{"formula": "clean (2 × 1) Si(001) surface", "case": "band of the Si-O stretch of OH bonded to Si (mixed with the motion of the slab's own bonds; bend of OH bonded to Si; one mode per cell) at the reacting site after the step H2O(g) → OH* + H* (at the two atoms of one dimer (bare Si and bare Si)), slab model with a cell area of 2.4 nm²", "xc": "rev-vdW-DF2", "remark": "the product may have lower forms", "vibrational frequency in the harmonic approximation [cm⁻¹]": 856}
{"formula": "amorphous Ru50Zr50 with one Ru atom replaced by Zn", "case": "site-averaged", "xc": "r2SCAN", "remark": "this method missed its lab check; a learned potential made the glass; some hops differ from the host atom's; sites were chosen for an easy hop of the host's atom", "activation energy of the vacancy hop relative to that of Ru itself (difference in barriers minus vacancy binding) [eV]": 0.19}
{"formula": "clean TiC(100) surface", "case": "ordered monolayer of the carboxylic acid C5H10O2 (R-COOH → RCOO* + ½ H2, R = butyl), areal density 5.36 nm⁻², 1-molecule supercell", "xc": "BEEF-vdW on rev-vdW-DF2 geometries", "remark": "this kind of calculation missed its lab check; such changes were mostly too negative", "WF shift vs. uncoated substrate [eV]": -0.20}
{"formula": "hydrogen interstitial close to the amorphous ZrO2/amorphous Al2O3 interface", "case": "d = 0.3 Å from interface 2 into a-Al2O3, bonding: 1 O (q = +1), 2 Zr (q = -1)", "xc": "r2SCAN", "remark": "one site in one model; the H stays a proton, with its electrons on the stack's own atoms; its depth differs with its charge; the same calculation in HSE06 missed its lab check", "spacing of the (q/q−1) and (q+1/q) charge transition levels, U_eff = ε(q/q−1) − ε(q+1/q), at q = 0 [eV]": -3.40}
{"formula": "SiO2(101) (α-cristobalite, 4.9 single silanols/nm²)", "case": "band of the C-C stretch of CH bonded to two C and Ru (the lower in wavenumber of 2 such; one mode per cell) at the reacting site after the step O-H* + RuCp2 → O-Ru(C5H5)* + CpH, slab model with a cell area of 1.6 nm²", "xc": "PBEsol", "remark": "not checked against measurements; the product may have lower forms", "IR intensity per cell with the field normal to the surface [km/mol]": 6.6}
{"formula": "MnCl2(10-14)", "case": "reaction Mn* + 2 Cl* + CH3CN(g) → Mn vacancy + MnCl2(CH3CN)(g) at a top Mn atom (originally bonded to 5 Cl), in-plane supercell area: 1.58 nm2", "xc": "ωB97M-V//r²SCAN+rVV10", "remark": "not checked against measurements", "overall reaction energy per removed atom [eV]": 2.21}
{"formula": "bare wurtzite ZnO(10-10) surface", "case": "F atom (in F5W; bonded to W, and to Zn of the surface) of the adsorbed product of the step WF6 → WF5* + F*, adsorbate coverage of 0.75 per nm²", "xc": "HSE06 ΔSCF on r²SCAN+rVV10 geometries", "remark": "not checked against measurements; the product may have lower forms; less sure, as electrons probably drifted into a level that the hole pulls down", "F 1s XPS chemical shift referenced to the F atom bonded to W in the free WF6 molecule [eV]": -2.17}
{"formula": "α-Al2O3", "sg": "R-3c", "case": "Hf_Al–Si_Al pair, charge 0, atom: O with 1 Si at 1.72 Å and 3 Al at 1.89 to 2.13 Å, 1.7 Å from the defect", "xc": "r2SCAN", "QTAIM atomic charge of O in the ground state [e]": -1.68, "change in O Bader charge relative to the perfect crystal [e]": -0.01}
{"formula": "MoO2Cl adsorbed on Si-terminated Mo3Si(110) precovered with 11.8 O per nm²", "case": "periodic surface cell of 1.35 square nanometres", "xc": "rev-vdW-DF2", "remark": "the surface itself rearranges; the layer rearranges into a higher form than its reference, and a lower one may exist; the layer has a lower arrangement that the search missed", "total net Bader charge summed over the adsorbate atoms [e]": -1.72, "ΔΦ (after minus before adsorption) [eV]": 0.22, "ω_max of the adsorbate (harmonic) [cm⁻¹]": 676}
{"formula": "α-quartz GeO2", "sg": "P3121", "case": "Al on Ge's site, net spin 1 μB at charge 0 and 0 μB at charge -1", "xc": "r2SCAN", "remark": "such energies were too low in their lab check", "vertical emission energy for radiative electron capture at charge state 0 [eV]": 2.70, "E_opt (vertical), hole photoionization to the valence band from charge 0 [eV]": 1.52}
{"formula": "rhombohedral BaTiO3", "sg": "R3m", "case": "Y_Ba center", "xc": "DD-RSH-CAM", "remark": "not converged with the cell's size; this method missed its lab check", "trap level E_t − E_v (+1/0) [eV]": 3.89, "trap depth E_c − E_t (+1/0) [eV]": 1.30}
{"formula": "2H-MoTe2 (P63/mmc) with F on 6.25% of the Te sites (1.6×10²¹ cm⁻³)", "case": "bulk layered crystal, periodic array of neutral dopants, at the undoped r2SCAN+rVV10 lattice, site symmetry 3m, no spin-orbit coupling", "xc": "HSE06 on r²SCAN+rVV10 geometries", "remark": "not checked against measurements; another form is close in energy, and other methods may prefer it", "energy shift of the top of the valence band on doping, with the cores of the host atoms lined up [eV]": -0.130, "VBM spectral weight [%]": 83, "F character of the VBM [%]": 0.4, "valence band edge spin splitting (minority minus majority) [eV]": 0.075, "host-core-aligned shift of the conduction band minimum (CBM) with doping [eV]": 0.242, "remaining spectral weight at the bottom of the conduction band [%]": 62}
{"formula": "NiAl grown by thermal ALD on Al-terminated NiAl(100) with the pulse sequence NiCp(NO) → Al(C2H5)3", "case": "doses: 10 Pa for 2 s then 100 Pa for 10 s, with 5 s purges", "xc": "a mean-field microkinetic model on rev-vdW-DF2 (worse than guessing on published processes)", "remark": "this model missed its lab check; growth from the precursor alone may be false; the precursor already loosens a ligand as it lands; the model has no sink for the precursor's carbon, so any that stays limits growth; saturation is unsure, as dense layers rebuild the surface; no growth of NiAl, with solid C favoured; that may be false, as this functional puts deposition too far uphill; the co-reactant alone keeps depositing its own metal", "net per-cycle Al growth at 400 °C [atoms/nm²]": -0.0080, "net per-cycle Ni growth at 400 °C [atoms/nm²]": 0.0088}
{"formula": "bilayer of a-Al2O3 on top of a-InGa3Zn2O8", "case": "added W atom (bonded to 5 O at 1.75 to 1.96 Å; 2.2 Å into the amorphous InGa3Zn2O8 from the interface) at W on Ga's site with added H (charge +4; 2.5 Å into the amorphous InGa3Zn2O8 from the interface) in a stack", "xc": "r²SCAN ΔSCF on HSE06 geometries", "remark": "atoms' shifts narrowly missed their lab check; one small model of the interface; includes a wider rearrangement of the stack; an unsure alignment; a lower structure may be missing; a final state kept from drawing electrons into an empty level", "W 4f7/2 peak position (binding energy, amorphous InGa3Zn2O8 VBM at zero, calibrated to one experimental peak) [eV]": 34.06}
{"formula": "β-Si3N4(10-10) with 4.5 NH2 and 4.5 NH per nm²", "case": "band of the symmetric N-H stretch of NH2 bonded to Si (2 modes per cell) at the reacting site after the step N-H* + HfCl4 → N-HfCl3* + HCl, 1.3 nm² cell", "xc": "PBEsol", "remark": "not checked against measurements; the product may have lower forms; rough, from few k-points", "integrated IR absorption intensity per cell, summed over both in-plane polarisations [km/mol]": 74}
{"formula": "ionization of [Au(C2H3O2)(H2O)3]²⁺ in water to H⁺ and the conjugate base [Au(C2H3O2)(OH)(H2O)2]⁺", "case": "ligand, in any protonation state: acetate", "xc": "PBE0-D3(BJ)/SMD//B3LYP-D4 with 12 explicit outer waters", "remark": "the same calculation in ωB97M-V/SMD missed its lab check; the method's mean absolute error on like measurements is 2.2 log units", "acid dissociation constant (pKa) at 25 °C": -4.8}
{"formula": "aqueous [Fe(C2H3O2)2(H2O)4]", "case": "octahedral, quintet, ligand bound by 2 carboxyl O; ligand, in any protonation state: acetate", "xc": "B3LYP-D4/C-PCM with no outer waters", "min. Fe–O bond length (ligand carboxyl O) [Å]": 2.071, "length of the longest iron–carboxyl oxygen bond [Å]": 2.093, "shortest Fe–O(water) distance [Å]": 2.191, "longest Fe–O(aqua) distance [Å]": 2.215}
{"formula": "Ge(111) surface with each topmost Ge atom bonded to one H atom", "case": "etch step (*Ge)GeHF2 + HCl(g) → *GeH + GeHClF2(g) (HCl breaking the last Ge-Ge back bond), lateral cell size: 1.25 nm²", "xc": "transition-state theory on HSE06-D3(BJ)//r²SCAN+rVV10", "remark": "r2SCAN+rVV10 missed its lab check on barriers", "log10(r/s⁻¹) for barrier crossing per vacant site from the gas at 1 Torr and 25 °C": -20.2, "log10(r/s⁻¹) for barrier crossing per vacant site from the gas at 1 Torr and 250 °C": -10.2, "log10(r/s⁻¹) for barrier crossing per vacant site from the gas at 1 Torr and 600 °C": -4.8, "decadic logarithm of the barrier-crossing rate constant in s⁻¹ from the adsorbed state at 25 °C": -15.4, "decadic logarithm of the barrier-crossing rate constant in s⁻¹ from the adsorbed state at 250 °C": -3.6, "decadic logarithm of the barrier-crossing rate constant in s⁻¹ from the adsorbed state at 600 °C": 2.6}
{"formula": "non-crystalline In-Zn oxide of metal composition In:Zn = 1:1", "case": "O atom (bonded to 3 In and 1 Zn; 3.05 Å from the defect) at an O vacancy holding one H (charge +1; as H on metal; the missing O was bonded to 2 In and 2 Zn; nearest metals Zn at 1.9 Å, In at 2.1 Å, Zn at 2.6 Å, In at 3.0 Å and In at 3.6 Å)", "xc": "LAK on r²SCAN geometries", "remark": "such values missed their lab check; a learned potential made the glass; the sign means little, as η is near 1", "C_Q (e²qQ/h) of ¹⁷O [MHz]": 3.38}
{"formula": "ordered Hf0.5Zr0.5O2", "sg": "P-1", "case": "C_i center, atomically ordered alloy, each species in equilibrium with its pure elemental phase", "xc": "HSE06", "remark": "a lower state may be missing; not checked against measurements", "defect formation energy at the valence band maximum (q = -2) [eV]": 13.10}
{"formula": "aqueous cleavage of the Si-O bond of SiF3-OAl(OH)3⁻ (a cluster model of a silicate of Al) by HF with H3O⁺", "case": "associative route in 1 M pre-associated etchant with 3 extra explicit solvent waters", "xc": "ωB97M-V/SMD//B3LYP-D4", "remark": "this method missed its lab check; includes the metal's uptake of water; the metal may hold too few waters; forms with a further bridge, which can be much lower, were left out", "G_rel of the reactant complex (RC) at 25 °C, with the infinitely separated reactants set to zero [kJ/mol]": -44.3, "Gibbs free energy of the first transition state (Si-F bond formation) relative to the separated reactants at 25 °C [kJ/mol]": -30.2, "Gibbs energy change from the separated reactants to the first intermediate (adduct) at 25 °C [kJ/mol]": -57.7, "Gibbs energy ΔG of transition state 2 (transfer of hydrogen) relative to the infinitely separated reactants at 25 °C [kJ/mol]": -29.4, "G(INT2, adduct) − G(separated reactants) at 25 °C [kJ/mol]": -36.7, "G_rel of the 3rd TS (Si-O bond-forming step, T = 25 °C, zero at separated reactants) [kJ/mol]": -25.8}
{"formula": "NiSi2", "sg": "Fm-3m", "case": "Cu_Ni center, Δμ_i ≤ 0 and vacancy E_f ≥ 0 as the only bounds on the rich limits, no limits from other compounds", "xc": "RPBE on r²SCAN geometries", "remark": "not checked against measurements", "solution energy of Cu under Ni-rich conditions, relative to bulk Cu [eV]": 1.77, "solution energy of Cu under Si-rich conditions, relative to bulk Cu [eV]": 0.83}
{"formula": "reaction Cu(CF3C(O)CC(CF3)O)(cod)* → Cu(cod)* + CF3C(O)CC(CF3)O* on Cu(111)", "case": "cod: 1,5-cyclooctadiene", "xc": "harmonic transition-state theory on r²SCAN+rVV10//rev-vdW-DF2", "remark": "the same calculation in rev-vdW-DF2 missed its lab check on barriers; no saddle, as the path falls straight to the products", "200 °C forward rate constant, log10(k/s⁻¹)": 13.0, "300 °C forward rate constant, log10(k/s⁻¹)": 13.1, "400 °C forward rate constant, log10(k/s⁻¹)": 13.1}
{"formula": "PtAl2", "sg": "Fm-3m", "case": "vacancy-mediated vanadium diffusion, substitutional on the Al site, paired with V_Al", "xc": "PBEsol on r²SCAN geometries", "remark": "not checked against measurements", "E_b(solute–vacancy), with E_b > 0 for attraction [eV]": 0.04}
{"formula": "solid W(C8H10O2)(CO)3 (C8H10O2 has SMILES COc1cccc(OC)c1)", "case": "molecular crystal, Pnma, Z = 8, model packing from the Cr analogue, not an observed structure", "xc": "rev-vdW-DF2", "ρ_calc [g/cm3]": 2.392, "smallest of the lattice parameters a, b and c [Å]": 11.871, "median of the three unit-cell edge lengths [Å]": 13.680, "longest cell axis length [Å]": 13.888}
{"formula": "amorphous In-Ga-Zn oxide (In:Ga:Zn = 5:1:3)", "case": "In atom (neighbours O at 2.02, 2.09, 2.24 and 2.28 Å; nearest metal Zn at 3.17 Å; 1.91 Å from the defect) at an O vacancy with one H 2.3 Å away (charge 0; as H on metal; the missing O was bonded to 3 In and 1 Zn; the metals nearest to the vacant site are In at 1.9 Å, In at 2.0 Å, In at 2.7 Å, Zn at 2.7 Å and In at 3.4 Å)", "xc": "r2SCAN", "remark": "not checked against measurements; a learned potential made the glass; the structure isn't a minimum in HSE06; this method's Ga and In couplings were 30 to 70% too small in two measured radicals; the isotropic part lacks core polarization; this form is never the stable one in HSE06", "isotropic ¹¹⁵In HFCC [MHz]": 1242, "principal ¹¹⁵In hyperfine coupling constant of least magnitude [MHz]": 1180, "¹¹⁵In hyperfine interaction along the principal axis of second-strongest coupling [MHz]": 1188, "largest-magnitude principal value of the ¹¹⁵In hyperfine tensor [MHz]": 1359}
{"formula": "perovskite-type BaTiO3 in which lanthanum replaces 4 of the barium atoms and gallium replaces 4 of the titanium atoms in 8 formula units", "case": "one SQS, relaxed to zero stress, SG Cc, axes pseudocubic with a ≤ b ≤ c, single-domain state at 0 K, constant-strain", "xc": "r²SCAN+rVV10 with PBEsol's Born charges and ε∞", "remark": "this method missed its lab check", "large-signal ε_r (E ∥ b, ±1 MV/cm)": 72.1, "induced polarisation along the b axis at 1 MV/cm, in the stiffer sense [μC/cm²]": 5.92, "volumetric capacitive energy density at 1 MV cm⁻¹ along b, for the field sign giving the smaller induced polarization [J/cm³]": 2.79, "electric-field-induced polarisation under 1 MV/cm in the more polarisable sense of the b axis [μC/cm²]": 6.67, "stored energy density U under an electric field of 1 MV/cm in the more polarizable sense along b [J/cm³]": 3.21}
{"formula": "Pca2₁ ZrO2 with 3.12% Zn on cation sites, compensated by vacancies on 1.56% of O sites", "case": "(001) layer under equibiaxial strain of +2%, one Zr31ZnO63 special quasi-random cell, domain-wall-free polarization reversal through the tetragonal phase", "xc": "HSE06 on r²SCAN+rVV10 geometries", "remark": "not checked against measurements; the path passes a structure below both polar states; the tetragonal structure is no minimum here, so the path may pass by others", "switching barrier E_b [meV per formula unit]": 30.4}
{"formula": "non-crystalline In-Ga oxide of metal composition In:Ga = 1:5", "case": "In atom (bonded to 5 O; 3.61 Å from the defect) at an O vacancy holding one H (charge -1; as H on metal; the missing O was bonded to 1 In and 2 Ga; nearest metals Ga at 1.7 Å, In at 1.8 Å, Ga at 2.2 Å, Ga at 3.2 Å and Ga at 3.3 Å)", "xc": "LAK on r²SCAN geometries", "remark": "such values missed their lab check, which had only other elements; a learned potential made the glass; metals trap two of the electrons, and in HSE06 such forms are almost never as stable as charge +1", "¹¹⁵In quadrupolar coupling constant C_Q [MHz]": 115}
{"formula": "a-SiBCN containing 8 at.% H (Si28B24N54C8H10 cell)", "case": "reaction Si-C + CH3OH → Si-OCH3 + H-C of one molecule with one Si-C bond, single representative site, Si-C length 1.9 Å, attacked Si coordination 2 N + 2 C, leaving C coordination 2 B + 2 Si, angles at C of 95, 115 and 130 deg to the bond, intact molecule beside it", "xc": "r²SCAN+rVV10", "remark": "the glass is a bond-switching model; other bonds change too", "net atomic charge on the attacked Si (Bader) [e]": 2.89, "Bader effective charge of the departing C atom [e]": -2.62, "Bader charge of the molecule-derived O [e]": -1.30, "net Bader charge on the transferring H [e]": 0.65}
{"formula": "VN", "sg": "P-6m2", "case": "Ga_i center", "xc": "r2SCAN", "remark": "not checked against measurements", "E_sol(Ga) vs. bulk Ga [eV]": 10.75}
{"formula": "hexagonal WSe2 (2H, P63/mmc) with 6.25% Br occupancy of the Se site (2.0×10²¹ Br atoms/cm³)", "case": "layered crystal in bulk form, neutral dopant superlattice, r2SCAN+rVV10 cell parameters of the undoped host, SOC excluded", "xc": "TASK on r²SCAN+rVV10 geometries", "remark": "the same calculation in HSE06 missed its lab check", "cc component of the optical mass tensor for undoped host bands rigidly filled to the same electron density [m0]": 0.894, "basal-plane (⊥ c) electron conductivity mass of the pristine host under equivalent rigid-band n-type doping [m0]": 0.561}